Calculated properties

Crystal; Symmetry; Functional; Remark; Result; experimental value
Si12O23; P1; r²SCAN; -; calculated minimum direct band gap 4.88 eV; -
Rb2ScInO4; No. 10; HSE06; -; "calculated minimum direct band gap 4.54 eV; D_calc 5.43 g/cc; energy relative to competing phases 28 meV/atom"; -
YAuO2; No. 166; HSE06; -; calculated minimum direct band gap 3.58 eV; -
Rb3SnBiH2; No. 160; HSE06; -; calculated minimum direct band gap 0.97 eV; -
BaSrNp2N6; I222; HSE06; -; calculated minimum direct band gap 1.43 eV; -
CdTc2O7S; No. 156; HSE06; -; calculated minimum direct band gap 3.31 eV; -
BaTb2ZnO5; No. 62; HSE06; 4f levels left out; calculated minimum direct band gap 4.63 eV; -
BaO; P63/mmc; HSE06; -; "calculated minimum direct band gap 3.51 eV; D_calc 5.16 g/cc; energy relative to competing phases 14 meV/atom"; "BaO (NaCl type, Fm-3m): smallest direct gap = 3.98 eV (single crystal, 2 K, direct gap at X point); BaO (halite type, Fm-3m): density = 6.02 g/cm³"
Ruddlesden–Popper Nd2Ti2O5S2; -; HSE06; 4f levels left out; calculated minimum direct band gap 2.03 eV; -
AgNbMoO6; Ima2; HSE06; -; calculated minimum direct band gap 3.72 eV; -
SnP2Se6; No. 43; HSE06; -; "calculated minimum direct band gap 1.82 eV; calculated E_g^SOC 1.73 eV"; -
SrCd2As2; P-3m1; HSE06; -; calculated minimum direct band gap 0.87 eV; -
ZnGa3Sb3Te; No. 25; HSE06; -; calculated minimum direct band gap 0.91 eV; -
Si8BAs; No. 1; r²SCAN; -; calculated minimum direct band gap 1.27 eV; -
TaNb2N5; No. 36; HSE06; -; calculated minimum direct band gap 2.02 eV; -
KCaH3; No. 62; HSE06; -; calculated minimum direct band gap 4.52 eV; -
cadmium thiocyanate; No. 12; r²SCAN; -; calculated minimum direct band gap 3.35 eV; -
Hg2Mo2O7; No. 2; HSE06; -; calculated minimum direct band gap 3.29 eV; -
LiBeSi2P; No. 156; HSE06; -; calculated minimum direct band gap 2.43 eV; -
Sr2ScTaO6; I4/m; HSE06; -; calculated minimum direct band gap 5.09 eV; -
ordered Ba0.2Sr0.8O; No. 139; HSE06; -; calculated minimum direct band gap 3.65 eV; -
TlAcTe2; I41/amd; HSE06; -; calculated minimum direct band gap 2.00 eV; -
tin monoxide; No. 14; HSE06; -; calculated minimum direct band gap 1.94 eV; SnO (P4/nmm): smallest direct gap = 2.5 eV
PbYO2Cl; No. 107; HSE06; -; calculated minimum direct band gap 4.34 eV; -